Simulation summary

PBE0-D3(BJ)//ωB97X-D3(BJ) predicts that the product complex of the gas-phase silylation Ru(acac)2(CO)2 + SiH4 → Ru(SiH3)(acac)(CO)2 + Hacac (singlet; Hacac: acetylacetone (enol), acac: acetylacetonate) (remark: not checked against measurements) has an enthalpy at 298 K relative to the separated reactants of -41.4 kJ/mol.
PW6B95-D3(BJ)//ωB97X-D3(BJ) predicts that the initial complex formed between NiCl₂ and HCOOH in the gas phase before protolytic cleavage to Ni(HCOO)Cl and HCl (triplet electronic state) (remark: not checked against measurements) has an enthalpy at 298 K relative to the separated reactants of -94.6 kJ/mol.
ωB97M-V//ωB97X-D3(BJ) gives the pre-reaction adduct of MoO₂Br₂ and Si(OOH)(OSiH₃)₃ on the gas-phase pathway to MoO(OOSi(OSiH₃)₃)(OH)Br₂ (singlet; second reactant: a molecular model of a hydroperoxide; surface modeled: silica) (remark: not checked against measurements) an enthalpy at 298 K relative to the separated reactants of -47.2 kJ/mol.
PBE0-D3(BJ)//ωB97X-D3(BJ) predicts that the reactant complex of the gas-phase ligand exchange Ir(CH2CHCHCH2)Cp + AlH3 → IrH(CH2CHCHCH2) + AlH2Cp (singlet) (remark: not checked against measurements) has an enthalpy at 298 K relative to the separated reactants of -89.1 kJ/mol.
PW6B95-D3(BJ)//ωB97X-D3(BJ) gives the product complex (PC) for the ligand exchange BBr₃(g) + AlH₃(g) → BHBr₂(g) + AlH₂Br(g) (singlet spin state) (remark: not checked against measurements) an enthalpy at 298 K relative to the separated reactants of -223.4 kJ/mol.
r²SCAN-D4//ωB97X-D3(BJ) gives the reactant complex of the gas-phase abstraction TaI5 + SiH3 → TaI4 + SiH3I (doublet) (remark: not checked against measurements; strong spin-orbit coupling is left out) an enthalpy at 298 K relative to the separated reactants of -16.2 kJ/mol.
PW6B95-D3(BJ)//ωB97X-D3(BJ) gives an intermediate formed en route from IrCl(CO)₃ and SiH₄ to Ir(SiH₃)(CO)₃ and HCl in the gas phase (S = 0, its only reacting bonds being the original Ir–Cl and the newly formed Ir–Si) (remark: not checked against measurements) an enthalpy at 298 K relative to the separated reactants of -39.7 kJ/mol.
PW6B95-D3(BJ)//ωB97X-D3(BJ) predicts that the pre-reaction complex of the gas-phase oxidative addition Co(CO)₃ + H₂O → CoH(OH)(CO)₃ (total electron spin 1/2) (remark: not checked against measurements) has an enthalpy at 298 K relative to the separated reactants of -21.6 kJ/mol.
PBE0-D3(BJ)//ωB97X-D3(BJ) predicts that the reactant complex of the gas-phase abstraction CuCl + H → Cu + HCl (total electron spin 1/2) (remark: not checked against measurements) has an enthalpy at 298 K relative to the separated reactants of -124.0 kJ/mol.
r²SCAN-D4//ωB97X-D3(BJ) predicts that the reactant complex of the gas-phase oxidative addition Ir(acac)(CO) + N2H4 → Ir(acac)(NH2)2(CO) (singlet; acac: acetylacetonate) (remark: not checked against measurements) has an enthalpy at 298 K relative to the separated reactants of -215.2 kJ/mol.
PBE0-D3(BJ)//ωB97X-D3(BJ) gives the reactant complex of the gas-phase abstraction Al(CH3CH(CH3)O)(CH3)2 + OH → Al(CH3CH(CH3)O)(CH2)(CH3) + H2O (total electron spin 1/2) (remark: not checked against measurements) an enthalpy at 298 K relative to the separated reactants of -212.8 kJ/mol.
r²SCAN-D4//ωB97X-D3(BJ) gives the reactant complex of the gas-phase reaction MoH2Cp2 + Si(O)(OSiH3)2 → MoH(OSiH(OSiH3)2)Cp2 (singlet; second reactant: a molecular model of a silanone, which is an Si=O; surface modeled: silica) (remark: not checked against measurements) an enthalpy at 298 K relative to the separated reactants of -107.0 kJ/mol.
PBE0-D3(BJ)//ωB97X-D3(BJ) predicts that the reactant complex of the gas-phase insertion Pt(MeCp)(CH3)3 + SiH2 → Pt(SiH2CH3)(MeCp)(CH3)2 (singlet) (remark: not checked against measurements) has an enthalpy at 298 K relative to the separated reactants of -39.7 kJ/mol.
r²SCAN-D4//ωB97X-D3(BJ) predicts that the product complex of the gas-phase reaction HN(CH3)2 + Si(O)(OSiH3)3 → CH3NHCH2 + Si(OH)(OSiH3)3 (doublet; second reactant: a molecular model of a non-bridging oxygen, which is an Si-O radical; surface modeled: silica) (remark: not checked against measurements) has an enthalpy at 298 K relative to the separated reactants of -162.8 kJ/mol.
r²SCAN-D4//ωB97X-D3(BJ) gives the entrance-channel complex of the gas-phase MoO₂I₂ + BH₃ → MoH(O)₂I + BH₂I exchange reaction (singlet spin state) (remark: not checked against measurements) an enthalpy at 298 K relative to the separated reactants of -95.6 kJ/mol.
PW6B95-D3(BJ)//ωB97X-D3(BJ) predicts that the product complex (PC) for the ligand exchange WCl₅(g) + AlI₃(g) → WCl₄I(g) + AlClI₂(g) (total electron spin 1/2) (remark: not checked against measurements; strong spin-orbit coupling is left out) has an enthalpy at 298 K relative to the separated reactants of -124.8 kJ/mol.